{"compound": "Al5Sn", "space_group": "#65", "method": "PBEsol", "lowest zone-centre optic mode frequency (negative when imaginary) [cm^-1]": 39.01, "λ_ep": 0.702, "conduction-electron mean free path at 300 K [nm]": 10.56}
{"compound": "Br6F3Lu2Y", "space_group": "#12", "system": "uniaxial strain ∥ [001]: -0.5%", "method": "r2SCAN+D3(BJ)", "lowest zone-centre optic mode frequency (negative when imaginary) [cm^-1]": 41.68}
{"compound": "NbNiTaZn", "space_group": "#99", "method": "PBEsol", "lowest zone-centre optic mode frequency (negative when imaginary) [cm^-1]": 102.8, "ρ_ph(300 K) in the ab plane [micro-ohm cm]": 33.50, "ρ_ph(300 K) along c [micro-ohm cm]": 31.46, "λ_ep": 0.854, "conduction-electron mean free path at 300 K [nm]": 3.572}
{"compound": "Cd6STe5", "space_group": "#164", "method": "r²SCAN", "lowest zone-centre optic mode frequency (negative when imaginary) [cm^-1]": -63.18}
{"compound": "PdPtH6", "space_group": "R-3", "method": "r²SCAN", "lowest zone-centre optic mode frequency (negative when imaginary) [cm^-1]": 127.0}
{"compound": "CaNSnY2", "space_group": "#123", "method": "PBEsol", "lowest zone-centre optic mode frequency (negative when imaginary) [cm^-1]": 111.7, "ρ_ph(300 K) in the ab plane [micro-ohm cm]": 33.62, "ρ_ph(300 K) along c [micro-ohm cm]": 36.82, "λ_ep": 0.288, "conduction-electron mean free path at 300 K [nm]": 6.757}
{"compound": "InGaB2N3Sb", "space_group": "Cm", "method": "MACE-MPA-0 (machine-learned potential)", "lowest zone-centre optic mode frequency (negative when imaginary) [cm^-1]": 20.01}
{"compound": "CdLiNaO2", "space_group": "#156", "system": "(11-20)-plane biaxial strain: +3%, cell clamped out of plane", "method": "PBEsol", "lowest zone-centre optic mode frequency (negative when imaginary) [cm^-1]": 109.8}
{"compound": "Hf2S6Ti", "space_group": "#164", "method": "rVV10", "lowest zone-centre optic mode frequency (negative when imaginary) [cm^-1]": -50.05}
{"compound": "sulfur(IV) oxide (SO2)", "space_group": "#4", "method": "rVV10", "lowest zone-centre optic mode frequency (negative when imaginary) [cm^-1]": 64.18}
{"compound": "AlGa2NSb2", "space_group": "#44", "method": "PET-OMat-S (machine-learned potential)", "lowest zone-centre optic mode frequency (negative when imaginary) [cm^-1]": 53.96}
{"compound": "As2SSc3", "space_group": "#164", "method": "HSE06", "lowest zone-centre optic mode frequency (negative when imaginary) [cm^-1]": 119.8}
{"compound": "CuHfPdSn", "space_group": "#216", "method": "HSE12s", "lowest zone-centre optic mode frequency (negative when imaginary) [cm^-1]": 115.0}
{"compound": "AlGaSe5", "space_group": "#82", "method": "r2SCAN+D3(BJ)-ATM", "lowest zone-centre optic mode frequency (negative when imaginary) [cm^-1]": 93.12, "average ε_∞": 8.996, "static refractive index n(0) averaged over directions": 2.999, "birefringence Δn (n_e − n_o)": -0.670}
{"compound": "Hg3MgSeTe3", "space_group": "#160", "method": "PBEsol", "lowest zone-centre optic mode frequency (negative when imaginary) [cm^-1]": 14.80, "directionally averaged lattice thermal conductivity κ_L at 300 K [W m-1 K-1]": 0.639, "in-plane (⊥ c) lattice thermal conductivity at 300 K [W m-1 K-1]": 0.613, "κ_L along the c axis at 300 K [W m-1 K-1]": 0.691, "average κ_L at 300 K (isotopically pure) [W m-1 K-1]": 0.640}
{"compound": "CaAg5Mg", "space_group": "I-4m2", "method": "PBEsol", "lowest zone-centre optic mode frequency (negative when imaginary) [cm^-1]": 62.63, "ρ_ph(300 K) in the ab plane [micro-ohm cm]": 7.074, "ρ_ph(300 K) along c [micro-ohm cm]": 7.009, "λ_ep": 0.201, "conduction-electron mean free path at 300 K [nm]": 19.84}
{"compound": "C3NbVW", "space_group": "#107", "system": "uniaxial strain ∥ [100]: +1.5%", "method": "PET-MAD-S 1.6 (machine-learned potential)", "lowest zone-centre optic mode frequency (negative when imaginary) [cm^-1]": 56.61}
{"compound": "TiGaAl", "space_group": "P-6m2", "method": "LDA", "lowest zone-centre optic mode frequency (negative when imaginary) [cm^-1]": 88.66}
{"compound": "NbNiAl2", "space_group": "Pmmn", "method": "PBEsol", "lowest zone-centre optic mode frequency (negative when imaginary) [cm^-1]": 95.78, "λ_ep": 0.448, "conduction-electron mean free path at 300 K [nm]": 2.704}
{"compound": "Cu2LaPt3", "space_group": "#65", "method": "PBEsol", "lowest zone-centre optic mode frequency (negative when imaginary) [cm^-1]": 61.91, "λ_ep": 0.314, "conduction-electron mean free path at 300 K [nm]": 9.240}
{"compound": "As2BRb3", "space_group": "#15", "system": "shear strain of +5.4% between the [001] and [010] directions", "method": "r²SCAN", "lowest zone-centre optic mode frequency (negative when imaginary) [cm^-1]": 41.74, "average ε_∞": 4.203, "static refractive index n(0) averaged over directions": 2.050}
{"compound": "EuInZn3", "space_group": "#107", "method": "PBEsol", "lowest zone-centre optic mode frequency (negative when imaginary) [cm^-1]": 39.68}
{"compound": "O4RbSe", "space_group": "#2", "method": "MACE-MPA-0 (machine-learned potential)", "lowest zone-centre optic mode frequency (negative when imaginary) [cm^-1]": 38.60}
{"compound": "Co2STe", "space_group": "#115", "method": "PBEsol", "lowest zone-centre optic mode frequency (negative when imaginary) [cm^-1]": 62.72}